DFT results

Calculations on Hf10MoGe5 (space group Amm2) (far pair) with PBEsol (remark: doubtful) yield a pair interaction energy E_int (negative values indicate attraction) of 0.319 eV.
With r2SCAN, we obtain for In1 Ni5 (space group No. 65) (remark: doubtful) an E_form of 0.0 eV per atom.
Calculations on the (001) facet of Ni1 Ru4 (space group No. 71) (t_film = 6.5 Å) with PBEsol yield an electron work function of 4.4 eV.
Calculations on Br1 Cl3 H8 La4 (space group No. 6) with vdW-DF-cx (remark: doubtful: it includes the strain energy of another functional's geometry) yield a LaH₂Br–LaH₂Cl mixing energy (R-3m endmembers as reference) of 0.692 meV/atom.